formula; case; method; remark; thermochemical threshold energy at 0 K [eV]
gas-phase dissociative ionization e⁻ + MoCl(NCMe)2 → Mo(NCMe)2 + Cl⁺ + 2 e⁻; NCMe: acetonitrile; CCSD(T)//ωB97X-D3(BJ); "not checked against measurements; some of this molecule's thresholds have a large triples correction"; 17.56
gas-phase ion-pair formation e⁻ + AsMe2(NEt2) → AsMe2⁻ + NEt2⁺ (rearranged) + e⁻; -; r2SCAN-D4//ωB97X-D3(BJ); not checked against measurements; 6.78
the gas-phase ion-pair formation e⁻ + AuCl(PMe3) → AuCl⁻ + PMe3⁺ + e⁻; -; CCSD(T)//ωB97X-D3(BJ); not checked against measurements; 8.83
gas-phase dissociative electron attachment e⁻ + SnMe2(OMe)2 → SnMe(OMe)2 + CH3⁻; -; CCSD(T)//ωB97X-D3(BJ); not checked against measurements; 2.90
gas-phase dissociative electron attachment e⁻ + PtCpMe3 → PtCpMe2⁻ + CH3; -; PBE0-D3(BJ)//ωB97X-D3(BJ); not checked against measurements; 0.63
gas-phase dissociative ionization e⁻ + Te(tBu)Cl → TeCl⁺ + tBu + 2 e⁻; -; r2SCAN-D4//ωB97X-D3(BJ); not checked against measurements; 10.60
the gas-phase dissociative ionization e⁻ + MgCp2(OH2) → MgCp(OH2)⁺ + Cp + 2 e⁻; -; r2SCAN-D4//ωB97X-D3(BJ); not checked against measurements; 8.30
gas-phase dissociative electron attachment e⁻ + La(NH2)(NEtMe)2 → La(NH2)(NEtMe) + NEtMe⁻; -; PBE0-D3(BJ)//ωB97X-D3(BJ); not checked against measurements; 2.80
gas-phase PF3⁺ formation via e⁻ + Ru(PF3)5 → Ru(PF3)4 + PF3⁺ + 2e⁻; -; PBE0-D3(BJ)//ωB97X-D3(BJ); not checked against measurements; 13.11
the gas-phase dissociative ionization e⁻ + WF5(NiPr2) → WF4(NiPr2) + F⁺ + 2 e⁻; -; ωB97M-V//ωB97X-D3(BJ); not checked against measurements; 21.75
gas-phase dissociative electron attachment e⁻ + ScEt2(NH2) → ScEt(NH2) + C2H5⁻; -; B2GP-PLYP-D3(BJ)//ωB97X-D3(BJ); not checked against measurements; 3.18
gas-phase dissociative ionization e⁻ + InCl2(iPr-amd) → InCl2 + iPr-amd⁺ (rearranged) + 2 e⁻; iPr-amd: N,N'-diisopropylacetamidinato; B2GP-PLYP-D3(BJ)//ωB97X-D3(BJ); not checked against measurements; 9.24
gas-phase dissociative ionization e⁻ + Ru(NH2)(hfac)(CO)2 → Ru(NH2)(CO)2⁺ + hfac + 2 e⁻; hfac: hexafluoroacetylacetonato; r2SCAN-D4//ωB97X-D3(BJ); "not checked against measurements; a ground state's spin is unsure"; 11.73
electron-impact ion-pair formation from gas-phase TaF4(OH) giving TaF3(OH)⁺ and F⁻; -; CCSD(T)//ωB97X-D3(BJ); not checked against measurements; 9.68
gas-phase dissociative ionization e⁻ + Mg(OH)(Me-amd) → Mg(Me-amd) + OH⁺ + 2 e⁻; Me-amd: N,N'-dimethylacetamidinato; ωB97M-V//ωB97X-D3(BJ); not checked against measurements; 17.94
gas-phase dissociative ionization e⁻ + MnCp(CO)2(CNMe) → MnCp(CO)(CNMe)⁺ + CO + 2 e⁻; CNMe: methyl isocyanide; PBE0-D3(BJ)//ωB97X-D3(BJ); a ground state's spin is unsure; 7.73
gas-phase dissociative electron attachment e⁻ + Nb(SiMe3)Cl4 → NbCl4⁻ + SiMe3; -; B2GP-PLYP-D3(BJ)//ωB97X-D3(BJ); not checked against measurements; -0.70
gas-phase dissociative electron attachment e⁻ + Ti(C5Me5)H3 → TiH3 + C5Me5⁻; -; PBE0-D3(BJ)//ωB97X-D3(BJ); not checked against measurements; 2.64
gas-phase dissociative ionization e⁻ + Mg(NH2)(NHtBu) → Mg(NHtBu) + NH2⁺ + 2 e⁻; -; PBE0-D3(BJ)//ωB97X-D3(BJ); not checked against measurements; 14.49
gas-phase dissociative electron attachment e⁻ + W(CO)4(py) → W(CO)3(py)⁻ + CO; py: pyridine; PBE0-D3(BJ)//ωB97X-D3(BJ); not checked against measurements; 0.12
the gas-phase dissociative electron attachment e⁻ + Sc(NHMe)3 → Sc(NHMe)2 + NHMe⁻; -; B2GP-PLYP-D3(BJ)//ωB97X-D3(BJ); not checked against measurements; 3.66
gas-phase dissociative ionization e⁻ + GeMe3(dmp) → GeMe2(dmp)⁺ + CH3 + 2 e⁻; dmp: 3-dimethylaminopropyl; r2SCAN-D4//ωB97X-D3(BJ); not checked against measurements; 7.27
the gas-phase ion-pair formation e⁻ + TiCl3(dmp) → TiCl2(dmp)⁺ + Cl⁻ + e⁻; dmp: 3-dimethylaminopropyl; ωB97M-V//ωB97X-D3(BJ); not checked against measurements; 6.54
the gas-phase dissociative ionization e⁻ + HfCl3(OAc) → HfCl2(OAc)⁺ + Cl + 2 e⁻; -; CCSD(T)//ωB97X-D3(BJ); not checked against measurements; 11.57